[r²SCAN+rVV10] NaInSe2(10-14)/AlGaAs2(100) [zincblende (110)] stack, coincidence cell 4: ideal work of separation (W_sep) = 0.690 J m⁻², shortest film–substrate distance = 2.54 Å, interface dipole (ID) = -1.37 eV
[r²SCAN+rVV10 with HSE06 band edges] Er2O2Se(0001)/rhombohedral Al2O3(0001) heterojunction (remark: 4f levels left out): VBM of Er2O2Se relative to Al2O3 = 3.97 eV, CBM of Er2O2Se relative to Al2O3 = -1.25 eV
[r²SCAN+rVV10 with HSE06 band edges] LiCoO2(10-14)/Cu3TaSe4(100) heterojunction: VBM of LiCoO2 relative to Cu3TaSe4 = -0.954 eV, CBM of LiCoO2 relative to Cu3TaSe4 = 0.904 eV
[r²SCAN+rVV10] Pt(111)/Sb2Te3(0001) stack: shortest film–substrate distance = 2.53 Å, interface dipole (ID) = 1.22 eV
[r²SCAN+rVV10] Pd2Si(0001)/hexagonal GaN(0001)A stack (remark: this method failed a lab check: work of separation): ideal work of separation (W_sep) = 3.20 J m⁻²
[r²SCAN+rVV10] Nb4O5(201)/InGaO3(10-10) stack (remark: this method failed a lab check: work of separation): ideal work of separation (W_sep) = 1.74 J m⁻²
[r²SCAN+rVV10] Li(110)/TiO(20-1) stack: ideal work of separation (W_sep) = 1.54 J m⁻², shortest film–substrate distance = 1.85 Å, V_CPD = 0.680 eV
[HSE06 with r²SCAN's spin-orbit shift] MoSeS on In2Se3-tet: computed Eg(In2Se3-tet) = 1.50 eV, computed Eg(MoSeS) = 1.94 eV
[r²SCAN+rVV10] ScAs(100)/Ca4P2O(001) stack: shortest film–substrate distance = 2.77 Å, interface dipole (ID) = 1.32 eV
[r²SCAN+rVV10] Ag(111)/ZnGeO3(0001) stack: shortest film–substrate distance = 2.70 Å, interface dipole (ID) = -0.0379 eV
[r²SCAN+rVV10 with HSE06 band edges] Mo0.25W0.75Se2/PtTeS van der Waals heterostructure (remark: unreliable, as it has next to no gap): CBM of Mo0.25W0.75Se2 relative to PtTeS = 1.50 eV
[r²SCAN+rVV10 with HSE06 band edges] ZrMo2O8(001) with a Ti(10-11) overlayer, coincidence cell 2 (remark: this method failed a lab check: a barrier's change between two metals on one substrate): electron Schottky barrier = 0.337 eV, hole Schottky barrier = 3.99 eV
[r²SCAN+rVV10] Sn(101)/Rb2Te(111) stack (remark: this method failed a lab check: work of separation): ideal work of separation (W_sep) = 0.348 J m⁻²
[r2SCAN] GaCuTi2 (Fm-3m): in-plane strain for the best match to the ZnO(0001) substrate without symmetry breaking = 14.7 %, minimum matching area on ZnO(0001) within 2% lattice mismatch = 118 Å², misfit strain for the best simple lattice match to ZnO(0001) = 19.1 %
[r²SCAN+rVV10] Na(110)/ZrB12(100) stack, coincidence cell 4: ideal work of separation (W_sep) = 1.46 J m⁻², shortest film–substrate distance = 2.44 Å, V_CPD = -1.94 eV
[HSE06+SOC] junction between ZnTe and CdS (substrate: MgSe(001)): CBM of CdS relative to ZnTe = -1.40 eV, VBM of ZnTe relative to CdS = 1.43 eV, computed Eg(ZnTe) = 2.02 eV, computed Eg(CdS) = 2.05 eV
[r²SCAN+rVV10 with HSE06 band edges] Pmc21 AlGaN2(010) [wurtzite (10-10)] on Fm-3m MgS(100), fit 2: VBM of AlGaN2 relative to MgS = -0.425 eV, CBM of AlGaN2 relative to MgS = 0.129 eV
[r²SCAN+rVV10 with HSE06 band edges] CsAuCl3(100)/t-ZrO2(001) heterojunction, coincidence cell 2: VBM of CsAuCl3 relative to ZrO2 = 1.81 eV, CBM of CsAuCl3 relative to ZrO2 = -3.04 eV
[r2SCAN] GaNiZr (P-62m), (11-21) facet, NSP calculation: surface energy σ = 1.88 J m⁻²
[r²SCAN+rVV10] hexagonal CdSe(10-10)/Rb2TeCl6(111) stack: ideal work of separation (W_sep) = 0.226 J m⁻², shortest film–substrate distance = 2.85 Å, interface dipole (ID) = 0.987 eV
[r²SCAN+rVV10] Pb(110)/Te(10-10) stack (remark: this method failed a lab check: work of separation): ideal work of separation (W_sep) = 0.611 J m⁻²
[r2SCAN] Rh3W deposited on a-SiO2 (remark: a learned potential made the glass): effective work function = 4.36 eV, separated-electrode WF = 4.54 eV, unrelaxed work of separation = 0.693 J m⁻²
[r²SCAN+rVV10 with HSE06 band edges] Ba2ZrS4(001) with a Ti5Si4(101) overlayer, coincidence cell 2 (remark: this method failed a lab check: a barrier's change between two metals on one substrate): electron Schottky barrier = -1.18 eV, hole Schottky barrier = 2.54 eV
[r²SCAN+rVV10] SiB3(100)/Cu2O(110) stack, coincidence cell 2: ideal work of separation (W_sep) = 3.23 J m⁻², shortest film–substrate distance = 1.43 Å, interface dipole (ID) = 0.842 eV